DFT results

Crystal, Theory, Remark, "Calculated Eg,ins [eV]"
amorphous Si0.7Sc0.3O1.85 on GaN, dielectric-dependent PBE0, a learned potential made the glass, 8.254